- 4H-SiC (P63mc), Mg on Si's site next to Si on C's site, on the quasi-cubic site of C and the quasi-cubic site of Si, net spin 1 μB at charge +1 and 0 μB at charge 0, in a metastable form at charge +1: HISS + one-dimensional multiphonon theory with HSE06 coupling (remark: one charge is never the lowest (negative U); from an extrapolated curve; depends on where the coupling is taken; such values missed their lab check badly, and real capture can be far faster) direct MPE hole capture cross section at 300 K (initial charge 0) 9e-15 cm²
- m-O2Zr, Zn incorporated on the Zr sublattice, total magnetization (μB): 1 for q = -1, 0 for q = -2: HISS + one-dimensional multiphonon theory with HSE06 coupling (remark: one charge is never the lowest (negative U); the host also self-traps holes; from an extrapolated curve; other routes probably dominate; such values missed their lab check badly, and real capture can be far faster) direct MPE hole capture cross section at 300 K (initial charge -2) 1.1e-14 cm²
- β-N4Si3 (P63/m), O-vacancy pair (O_N–V_N), 3-fold Si-coordinated N site (mean distance 1.73 Å) and 3-fold Si-coordinated N site (mean distance 1.74 Å), total magnetic moment 0 μB for q = +2 and 1 μB for q = +1, metastable configuration for q = +1: r2SCAN + one-dimensional multiphonon theory with HSE06 coupling (remark: one charge is never the lowest (negative U); the pair isn't bound at some charges; from an extrapolated curve; other routes probably dominate; such values missed their lab check badly, and real capture can be far faster) electron capture cross-section σ_n at 300 K via direct multiphonon emission, defect charge q = +2 before capture 9.8e-21 cm²
- α-quartz O2Si, oxygen divacancy (V_O–V_O), spin magnetic moments of 0 and 1 μB in charge states 0 and -1, respectively, metastable in charge state 0: r2SCAN + one-dimensional multiphonon theory with HSE06 coupling (remark: such values missed their lab check badly, and real capture can be far faster) electron capture cross-section σ_n at 300 K via direct multiphonon emission, defect charge q = 0 before capture 1.9e-15 cm²
- ferroelectric orthorhombic HfO2, La incorporated on the Hf sublattice, total magnetization (μB): 3 for q = +2, 2 for q = +1: DD-r2SCAN + one-dimensional multiphonon theory with HSE06 coupling (remark: the same atoms are lower as another defect; the spin is unsure; from an extrapolated curve; such values missed their lab check badly, and real capture can be far faster) direct MPE hole capture cross section at 300 K (initial charge +1) 1.2e-16 cm²
- zinc-blende GaAs (F-43m), Rh on Ga's site, net spin 0 μB at charge +2 and 1 μB at charge +1: HSE06 + one-dimensional multiphonon theory (remark: one charge would lose its carrier to a band; such values missed their lab check badly, and real capture can be far faster) direct MPE hole capture cross section at 300 K (initial charge +1) 1.8e-16 cm², direct MPE hole capture cross section at 150 K (initial charge +1) 3.3e-17 cm², direct MPE hole capture cross section at 450 K (initial charge +1) 3.1e-16 cm², C_p (300 K, direct multiphonon capture, defect charge q = +1 before capture) 2.8e-09 cm³/s, activation energy of the hole capture cross section near 300 K for charge state +1 0.04 eV
- ordered Hf0.5Zr0.5O2 (Pc), Sb incorporated on the Hf sublattice, total magnetization (μB): 0 for q = +1, 1 for q = 0: HISS + one-dimensional multiphonon theory with HSE06 coupling (remark: one charge is never the lowest (negative U); from an extrapolated curve; other routes probably dominate; such values missed their lab check badly, and real capture can be far faster) electron capture cross-section σ_n at 300 K via direct multiphonon emission, defect charge q = +1 before capture 2.3e-14 cm²